gas-phase dissociative electron attachment e⁻ + GeCpCl3 → GeCpCl2⁻ + Cl
functional: B2GP-PLYP-D3(BJ)//ωB97X-D3(BJ)
remark: not checked against measurements
0 K thermochemical threshold energy: 0.48 eV

interphase-boundary diffusion of S along coincidence-matched Ru(0001)/N-terminated TiN(111), coincidence-site match of 16:13 surface cells, θ = 13.9°, TiN strain 0.3%, 0.3%
functional: DFT (r2SCAN)
remark: this method missed its lab check; an idealized interface
migration energy of the S–vacancy pair on Ru sites along [2-1-10]: 1.83 eV
migration energy of the S–vacancy pair on Ru sites along [01-10]: 1.83 eV

a free-standing (111) film of 6 cation layers cut from monoclinic (P21/c) HfO2, bare, doped with 1 La for Hf and 1 interstitial H per 49 Å² cell, dopants in the outermost cation layer
functional: r2SCAN+rVV10
remark: not checked against measurements
⟨ECoN⟩ of La: 5.7
mean distance from La to its bonded neighbours: 2.422 Å
average Bader effective charge of La: 2.18 e
distance between the closest pair of La and H atoms: 3.15 Å
mean bond-vector change far from the dopant atoms: 0.01 Å

amorphous Ga-Zn-O with Ga:Zn = 1:1, Ga atom (bonded to 4 O; 2.85 Å from the defect) at an O vacancy holding one H (charge +1; as H on metal; the missing O was bonded to 2 Ga and 1 Zn; nearest metals Ga at 1.8 Å, Zn at 2.1 Å, Ga at 2.8 Å, Zn at 2.9 Å and Ga at 3.2 Å)
functional: DFT (r2SCAN)
remark: not checked against measurements; a learned potential made the glass; without the cell's charged background, about 0.2 eV higher per unit of positive charge; with the core hole its sign may differ
initial-state Ga 1s core-level binding energy shift relative to the Ga average in the defect-free film: 0.33 eV
initial-state chemical shift of the Ga 1s XPS binding energy from the same atom's defect-free value: 0.18 eV

reaction CpH* → (Cp)* + H* on Al-terminated D023-ZrAl3(110)
functional: r2SCAN+rVV10//rev-vdW-DF2
remark: the same calculation in rev-vdW-DF2 missed its lab check
activation energy from the adsorbed reactant: 0.88 eV
transition-state energy referenced to the vapor-phase reactant: -0.34 eV

Si4O5N2/Si(001) interface, O atom (bonded to 2 Si at 1.61 to 1.67 Å with an angle of 168°; 4.8 Å from the defect's centre; 0.5 Å into the amorphous Si4O5N2 from the interface) at an O vacancy with added H (charge -1; 2.1 Å into the amorphous Si4O5N2 from the interface) in a stack
functional: PBEsol ΔSCF on HSE06 geometries
remark: atoms' shifts narrowly missed their lab check; one small model of the interface
O 1s binding energy shift with respect to the same atom without the defect: -0.39 eV
initial-state O 1s binding energy shift relative to the same atom in the defect-free structure: -0.38 eV
core-hole screening contribution to the O 1s shift with respect to the same atom in the absence of the defect: -0.01 eV

pristine Ta(110), Cl atom (bonded to Mo) of intact adsorbed MoCl5, coverage 0.81 × 10¹⁴ cm⁻²
functional: r2SCAN ΔSCF on r2SCAN+rVV10 geometries
remark: not checked against measurements; at best metastable, as a reacted form is lower
Cl 2p3/2 BE shift, initial-state part (adsorbate-free surface WF added, reference: Cl bonded to H in gas-phase HCl): -1.39 eV

amorphous In-Ga-Zn oxide (In:Ga:Zn = 5:1:3), O atom (bonded to 3 In and 1 Zn; to 4 In without the defect; 2.41 Å from the defect) at an O vacancy (charge +2; the missing O was bonded to 3 In and 1 Zn; nearest metals Zn at 2.2 Å, In at 2.4 Å, In at 2.5 Å, In at 2.6 Å and In at 3.0 Å)
functional: HSE06 on r2SCAN geometries
remark: such values missed their lab check; a learned potential made the glass
¹⁷O C_Q: -1.95 MHz